cubic GaAs, N interstitial (N_i), μ_tot(q = +1) = 0 μB, μ_tot(q = 0) = 1 μB, q = +1 in a metastable atomic configuration by r2SCAN meta-GGA (remark: one charge would lose its carrier to a band) => mass-weighted lattice relaxation ΔQ between the +1 and 0 charge states 1.01 amu^½ Å, maximum ionic displacement between the +1 and 0 charge states 0.03 Å
the reaction SiF3CH3* → CH3* + SiF3* on Si/Ti-terminated Ti5Si3(0001) by optB88-vdW//rev-vdW-DF2 (remark: not checked against measurements; the program warned about an electronic state) => reaction energy at infinite separation of the adsorbed species -0.92 eV
cyclo[C(CH2CH3)(SiH3)CHCHCHCH]* → cyclo[C(CH2CH3)(SiH2)CHCHCHCH]* + H* on Co/Si-terminated CoSi2(110) by rev-vdW-DF2 (remark: the barrier may be too low, as DFT didn't follow the whole path; it probably has a faster way to split) => length of the breaking Si-H bond in the transition state 1.68 Å, magnitude of the TS imaginary frequency with the slab atoms held fixed 97 cm⁻¹, Q_ads^TS (Bader, net) -1.21 e, ZPVE correction to the forward barrier height 0.03 eV
pristine Ir(111) slab, band of the bend of CH bonded to two C and Ir (mixed with the C-C stretch of CH bonded to two C and Ir; the highest in wavenumber of 5 such; 2 modes per cell) at the reacting site after the step RuCp2 → Ru(C5H5)* + C5H5*, computational cell 1.0 nm² in area by r2SCAN+rVV10 (remark: not checked against measurements; the product may have lower forms) => infrared intensity per cell for polarization perpendicular to the surface 0.1 km/mol
3C-SiC (space group F-43m, #216), Mg replacing C (Mg_C), neutral charge state, relaxed off-site Mg, interstitial-vacancy-like configuration by HSE06 (partly with r2SCAN force constants) + T-matrix (remark: not checked against measurements; from a small supercell, whose images affect the defect strongly) => lowest-lying phonon scattering resonance frequency, phase-shift derived, sharp or broad 5.5 THz
densified amorphous SiO2 network, reaction Si-O + H2 → Si-H + H-O of one molecule with one Si-O bond, one representative site, d(Si–O) = 1.63 Å, ∠Si–O–Si = 131°, attacked Si bound to 4 O, leaving O to 2 Si by r2SCAN+rVV10 (remark: not checked against measurements; the glass is a bond-switching model) => reactant complex energy with respect to the isolated molecule and the empty glass -0.03 eV
H-terminated Ge(100)-(2×1) with one H per dimer atom, reaction Ge-H* + SiH(NMe2)3 → Ge-SiH(NMe2)2* + HNMe2 (ligand exchange on a hydrogen-ended surface), slab model with a 1.28 nm² lateral cell by ωB97M-V//r2SCAN+rVV10 (remark: not checked against measurements; includes a rearrangement after desorption) => energy of desorption of the gaseous product -0.09 eV
amorphous Al2O3 on (-201) β-Ga2O3, O atom (bonded to 3 Al at 1.77 to 1.82 Å; 2.3 Å from the defect's centre; 2.8 Å into the amorphous Al2O3 from the interface) at an O vacancy (charge +1; spin moment 1 μB; 4.4 Å into the amorphous Al2O3 from the interface) in a stack by HSE06 hybrid DFT (remark: one small model of the interface; the glass has partly ordered) => net charge on O from ground-state IAO population analysis -0.90 e
short-circuited W(110)/wurtzite Al0.67Sc0.33N(0001)/W(110) capacitor, 8 cation planes thick, ordered alloy with zigzag chains of the rarer cation, bcc W strained to fit the film, abrupt single-domain model, polarized from bottom to top, with one N moved from the film's outermost layer into the electrode at the top interface, one per 83 Å², neutral cell, planes counted from the interface that the polarization points away from by r2SCAN+rVV10 (remark: not checked against measurements) => average atoms-in-molecules (AIM) charge per cation in cation layer 7 2.22 e, average atoms-in-molecules (AIM) charge per cation in cation layer 8 1.89 e
ferroelectric orthorhombic HfO2, Ta–Sr complex (Ta_Hf–Sr_Hf), charge 0, spin 1/2, about C1 symmetry, nucleus: Hf with 7 O at 2.02 to 2.25 Å, 2.08 Å from the atom with the most spin by r2SCAN on HSE06 geometries (remark: this charge is never the stable one; the electron may be partly the host's own; the isotropic part lacks core polarization) => ¹⁷⁷Hf Fermi contact hyperfine interaction -22.7 MHz, ¹⁷⁷Hf anisotropic hyperfine parameter b (A∥ = a + 2b) -0.80 MHz
argutite (GeO2), N replacing O (N_O), μ_tot(q = +4) = 1 μB, μ_tot(q = +3) = 0 μB, q = +3 in a metastable atomic configuration by HSE06 hybrid DFT (remark: it has rearranged away from the named sites; the same atoms are lower as another defect; one charge is never the lowest (negative U); such values missed their lab check) => lattice relaxation energy in charge state +4, starting from the relaxed structure of charge state +3 1.52 eV, Huang–Rhys factor in charge state +4, starting from the geometry of charge state +3 33, effective vibrational quantum ħΩ at charge +4 along the generalized coordinate Q between charge states +4 and +3 41 meV, lattice relaxation energy in charge state +3, starting from the relaxed structure of charge state +4 1.79 eV, Huang–Rhys factor in charge state +3, starting from the geometry of charge state +4 33, effective vibrational quantum ħΩ at charge +3 along the generalized coordinate Q between charge states +4 and +3 49 meV
Si(111), with one OH on each top Si atom, ordered monolayer of the aminosilane C10H17NSi (O-H* + R-SiMe2(NMe2) → O-SiMe2R* + HNMe2, R = phenyl), areal density 2.23 nm⁻², 2-molecule supercell by optB88-vdW on rev-vdW-DF2 geometries (remark: not checked against measurements) => ΔE_rxn per molecule (vs uncoated surface + gas, negative if favourable) -1.23 eV